Computed values

HSE06 gives monoclinic F8Hg2Pu (space group C2) a computed least direct gap of 3.69 eV.

r²SCAN gives monoclinic LiO2V (space group C2/m) a computed least direct gap of 0.69 eV.

HSE06 gives monoclinic BeCl4Hg3Te2 (space group Cc) a computed least direct gap of 3.54 eV.

PBE0 predicts that Pb2ZnF6 (space group I4/mmm) has a computed least direct gap of 6.84 eV, a density of 7.78 g/cm³ and an energy above competing phases of 38 meV/atom.

r2SCAN+U+rVV10 gives triclinic Br5MnRu (space group P1) a computed least direct gap of 0.60 eV.

HSE06 predicts that P4S5 (space group P21/m) has a computed least direct gap of 3.17 eV.

r2SCAN+rVV10 predicts that Na2ZrGeSe4 (space group P2/c) has a computed least direct gap of 1.39 eV.

r2SCANh gives orthorhombic BrMg2RbSe2 (space group Pmc2_1) a computed least direct gap of 3.89 eV and a density of 3.40 g/cm³.